Simulation summary

Task: estimate the r2SCAN+rVV10 result for monoclinic GeClBr in C2/m.
Answer: distance from bromine to the closest atom in its first coordination shell 2.680 Å and distance from bromine to the furthest atom in its first coordination sphere 3.424 Å

Task: estimate the r²SCAN result for monoclinic PbAgBr3 in Pm.
Answer: distance from bromine to the closest atom in its first coordination shell 2.660 Å and distance from bromine to the furthest atom in its first coordination sphere 3.076 Å